DFT results

| Compound | Symmetry | System | Method | Remark | Result |
|---|---|---|---|---|---|
| YPdGe2 | Cmcm | (001) surface, 8.5 Å film | r2SCAN | - | calculated energy band gap 0.0 eV |
| PtCu | I4₁/amd, tetragonal | (001) surface plane, 9.5 Å film | r2SCAN | - | surface energy 2.0 J m-2 |
| In₂Ga₅P₃Sb₄ | R3m, rhombohedral | - | r2SCAN | - | formation energy from the elements -0.3 eV per atom |
| In₂GeTe | I-42d, tetragonal | (110) surface plane, 4.5 Å film | HISS | doubtful: it includes the strain energy of another functional's geometry | surface energy 0.4 J m-2 |
| Mg₂CdZn₄O₇ | R3m, rhombohedral | V_Zn⁰ center (site 1 of 4), 42-atom cell | PBEsol+SOC | doubtful: the moment doesn't fit the electron count, so bands are partly filled on this k-mesh | net μ_spin per cell 1.75 μ_B; largest local spin magnetic moment μ_spin 0.329 μ_B; maximum on-site orbital magnetic moment (absolute value) 0.010 μ_B |
| MgNi₃ | P-4m2, tetragonal | Pd_Ni center (12-fold site), 5.56% Pd | HSE06 | - | average DOS within approximately ±0.4 eV of the Fermi level 0.611 states/eV per atom |
| Ca₂RhAl₃ | P6₃/mmc, hexagonal | (10-10) surface plane, 4.8 Å film | r2SCAN | - | mean NN distance 2.785 angstrom; slab thickness between the outermost nuclei 3.444 angstrom; shortest nearest-neighbor distance 2.593 angstrom |
| FeIr₈ | I4/mmm, tetragonal | (100) surface plane, 8.1 Å film | r2SCAN | doubtful | total magnetic moment per atom 0.2 μB per atom |
| Cd₆Se₅Te | P31m, trigonal | (10-10) surface plane, 6.5 Å film | r2SCAN | - | mean NN distance 2.617 angstrom; slab thickness between the outermost nuclei 4.718 angstrom; shortest nearest-neighbor distance 2.573 angstrom |
| RhPt₂ | I4/mmm, tetragonal | Hᵢ⁰ center, 27-atom cell, Pt-rich | TM | doubtful: it includes the strain energy of another functional's geometry | E_form 0.6 eV |
| HfSe₃ | P2₁/m, monoclinic | B_Se center (site 3 of 3), 1 in 24 | rVV10 | - | average DOS within approximately ±0.4 eV of the Fermi level 0.195 states/eV per atom |
| YRhZn₂Cd₂ | Imm2, orthorhombic | - | SOGGA | doubtful: the cell is unstable against strain in DFT | GH 46.47 GPa; polycrystalline Young's modulus (Hill) 122.3 GPa; ν_VRH 0.316; aggregate compressional wave velocity VP 4.442 km s⁻¹; polycrystalline transverse sound velocity 2.302 km s⁻¹; θD from elastic constants 296.8 K |
| Zr3S | Cmcm | (010) surface, 5.0 Å film | PBEsol | - | surface energy 1.9 J m-2 |
| SrCuO₆I | P312, trigonal | (11-20) surface plane, 10.3 Å film | PBEsol | - | total magnetic moment per atom 0.1 μB per atom |
| Sn₂Ge₃SiN₈ | R3m, rhombohedral | V_Sn⁰ center (6-fold site), 28-atom cell | AM05 | - | net μ_spin per cell 3.997 μ_B; largest local spin magnetic moment μ_spin 0.424 μ_B |
| Bi3SbS2Te4 | Pm | Ge substituting for Sb, 1 in 4 | SCAN | - | calculated widest gap in the density of states around EF 0.325 eV; calculated energy separation between the highest filled and lowest empty states 0.000 eV |
| Sr₂UCu₂S₅ | C2/m, monoclinic | (010) surface plane, 3.9 Å film | r2SCAN | - | calculated energy band gap 1.0 eV |
| Mg2NiS4 | Cmmm | - | r2SCAN | - | calculated energy band gap 0.3 eV |
| BaRhCu2 | R3m | (11-20) surface, 6.4 Å film | HSEsol+SOC | - | work function 3.0 eV |
| helvite (Be₃Mn₄Si₃O₁₂S) | - | - | TASK | not the ground state | total magnetic moment per atom 0.9 μB per atom |
| Ti₅FeN₆ | C2/m, monoclinic | Fe_Ti⁰ center (site 3 of 3), 36-atom cell | LDA | not the ground state | average DOS within approximately ±0.4 eV of the Fermi level 0.447 states/eV per atom; spin polarization near EF -14.14 %; net μ_spin per cell 14.86 μ_B; largest local spin magnetic moment μ_spin 3.299 μ_B |
| CuIn₃ | P2₁/m, monoclinic | (110) surface plane, 10.6 Å film | LDA | doubtful: it includes the strain energy of another functional's geometry | surface energy 0.7 J m-2 |
| B2 ruthenium monoaluminide | Pm-3m | aluminum-site bismuth, on 1 of 16 sublattice sites | PET-OMat-S (machine-learned potential) | - | substitution energy E_sub 2.7 eV |
| BeZnS₂ | Pna2₁, orthorhombic | (100) surface plane, 6.2 Å film | LDA | - | calculated energy band gap 3.1 eV |
| PdCu | R-3m, rhombohedral | (11-20) surface plane, 9.4 Å film | r2SCAN+SOC | doubtful: it includes the strain energy of another functional's geometry | surface energy 1.8 J m-2 |
| YC₂ | C2/m, monoclinic | B_C center (next to 1 C), 1 in 16 | rVV10 | - | average DOS within approximately ±0.4 eV of the Fermi level 0.215 states/eV per atom |
| Sr₁₄CaMg | P4/mmm, tetragonal | Mg_Sr⁰ center (site 3 of 5), 32-atom cell, from the pure elements | PET-OMat-S (machine-learned potential) | - | E_form 0.1 eV |
| Sc₂Ir₃Sn₂ | R3m, rhombohedral | V_Ir⁰ center (site 3 of 3), 28-atom cell | r2SCAN | - | average outward displacement of the defect's nearest neighbors -0.012 angstrom; maximum host-atom displacement 0.081 angstrom |
| CdHg₂SeTe₂ | Cmc2₁, orthorhombic | (010) surface plane, 3.9 Å film | r2SCAN+D4 | - | conduction band minimum below the vacuum level 4.0 eV |
| Y4ScSb5 | I4/m | (100) surface, 19.1 Å film | HSE06 | doubtful | work function 4.2 eV |
| ZnHfN₂ | P3m1, trigonal | (11-20) surface plane, 4.8 Å film | vdW-DF2 | - | conduction band minimum below the vacuum level 2.5 eV |
| RuAgCu2 | - | (11-20) film, about 8 Å thick, with Mg for the outermost Ag | r2SCAN | - | total magnetic moment per atom 0.2 μB per atom |